{"formula": "Mg6PdPt5", "sg": "Cmmm", "xc": "DFT (r2SCAN)", "mean atoms-in-molecules (AIM) charge on Mg [e]": 1.62, "mean atoms-in-molecules (AIM) charge on Pd [e]": -1.19, "mean atoms-in-molecules (AIM) charge on Pt [e]": -1.70}
{"formula": "triclinic C13H11Cl2N", "sg": "P-1, no. 2", "xc": "r2SCAN+rVV10", "mean atoms-in-molecules (AIM) charge on C [e]": 0.10, "mean atoms-in-molecules (AIM) charge on H [e]": 0.04, "mean atoms-in-molecules (AIM) charge on N [e]": -1.29, "mean atoms-in-molecules (AIM) charge on Cl [e]": -0.24}
{"formula": "cubic C3H3MnNaO6", "sg": "P213, no. 198", "xc": "r2SCAN+U+rVV10", "mean atoms-in-molecules (AIM) charge on Na [e]": 0.89, "mean atoms-in-molecules (AIM) charge on Mn [e]": 1.61, "mean atoms-in-molecules (AIM) charge on H [e]": 0.05, "mean atoms-in-molecules (AIM) charge on C [e]": 1.73, "mean atoms-in-molecules (AIM) charge on O [e]": -1.31}
{"formula": "monoclinic CdUO2(TeO3)2", "sg": "C2/m, no. 12", "xc": "r2SCAN+rVV10", "mean atoms-in-molecules (AIM) charge on Cd [e]": 1.40, "mean atoms-in-molecules (AIM) charge on U [e]": 3.06, "mean atoms-in-molecules (AIM) charge on Te [e]": 2.37, "mean atoms-in-molecules (AIM) charge on O [e]": -1.15}
{"formula": "PdUCl6", "sg": "C2/m", "xc": "r2SCAN+rVV10", "mean atoms-in-molecules (AIM) charge on Pd [e]": 0.61, "mean atoms-in-molecules (AIM) charge on U [e]": 2.44, "mean atoms-in-molecules (AIM) charge on Cl [e]": -0.51}
{"formula": "monoclinic Sr6Ag3N", "sg": "P21/c, no. 14", "xc": "DFT (r2SCAN)", "mean atoms-in-molecules (AIM) charge on Sr [e]": 1.24, "mean atoms-in-molecules (AIM) charge on Ag [e]": -1.79, "mean atoms-in-molecules (AIM) charge on N [e]": -2.08}
{"formula": "PrNi2Sb2", "sg": "I4/mmm", "xc": "DFT (r2SCAN)", "mean atoms-in-molecules (AIM) charge on Pr [e]": 1.53, "mean atoms-in-molecules (AIM) charge on Ni [e]": -0.31, "mean atoms-in-molecules (AIM) charge on Sb [e]": -0.45}
{"formula": "monoclinic MnAsS", "sg": "P21/c, no. 14", "xc": "DFT (r2SCAN)", "mean atoms-in-molecules (AIM) charge on Mn [e]": 1.10, "mean atoms-in-molecules (AIM) charge on As [e]": -0.20, "mean atoms-in-molecules (AIM) charge on S [e]": -0.90}